First-principles data

Within PBEsol on HSE06 geometries, La on Zr's site in monoclinic ZrO2 (P21/c) (charge +1, spin 1, about C1 symmetry, nucleus: Zr with 7 O at 2.01 to 2.35 Å, 2.13 Å from the atom with the most spin) (remark: a lower, rearranged state exists) is found to have a quadrupolar coupling constant of ⁹¹Zr of -42.6 MHz and a net unpaired spin inside the atomic Voronoi polyhedron of -0.010 electrons.

Al incorporated on the Zr sublattice in monoclinic HfZrO4 (Pc) (polar orthorhombic phase, Hf and Zr in alternate (001) planes, charge +1, spin 1, about C1 symmetry, nucleus: Zr with 7 O at 2.00 to 2.51 Å, 2.51 Å from the atom with the most spin) was studied in r2SCAN on HSE06 geometries (remark: a lower, rearranged state exists), where its quadrupolar coupling constant of ⁹¹Zr equals -37.8 MHz and its net unpaired spin inside the atomic Voronoi polyhedron equals -0.008 electrons.